At the r2SCAN meta-GGA level, the (10-2) CaBAsO$_{5}$ surface in P2$_{1}$/c shows a γ$_{surf}$ of 0.38 J/m².
According to r2SCAN meta-GGA, the (100) surface of zinc-blende BP in F-43m (remark: may be polar) has a γ$_{surf}$ of 2.42 J/m².
According to r2SCAN meta-GGA, the (011) face of bismuth niobium oxide BiNbO$_{4}$ in C2/c has a γ$_{surf}$ of 0.58 J/m².
According to r2SCAN+rVV10, the (0001) BaB$_{2}$O$_{4}$ surface in R-3 has a γ$_{surf}$ of 0.59 J/m².